Simulation summary

zinc-blende MgSe [F-43m, cubic] by r²SCAN => zero-frequency permittivity ε(0) used in polaron modelling 6.7
Si2O3Te [Ima2, orthorhombic] by r²SCAN => zero-frequency permittivity ε(0) used in polaron modelling 4.6
Bi2LuO4I [P4/mmm, tetragonal] by r²SCAN => zero-frequency permittivity ε(0) used in polaron modelling 24.3
defect chalcopyrite Al2ZnSe4 by r²SCAN => zero-frequency permittivity ε(0) used in polaron modelling 8.3
PtZnF6 [R-3, rhombohedral] by r²SCAN => zero-frequency permittivity ε(0) used in polaron modelling 5.6
BiGeSbO6 [P312, trigonal] by r²SCAN => zero-frequency permittivity ε(0) used in polaron modelling 24.6
InBi2O4Br [P4/mmm, tetragonal] by r²SCAN => zero-frequency permittivity ε(0) used in polaron modelling 20.8
MgAl2C2 [P63/mmc] by r²SCAN => zero-frequency permittivity ε(0) used in polaron modelling 21.2
MgKP [P4/nmm, tetragonal] by r2SCAN+rVV10 => zero-frequency permittivity ε(0) used in polaron modelling 10.0
Cr2AgYO8 [I-4, tetragonal] by r²SCAN => zero-frequency permittivity ε(0) used in polaron modelling 14.6
Be4IBrF6 [C2, monoclinic] by r²SCAN => zero-frequency permittivity ε(0) used in polaron modelling 4.2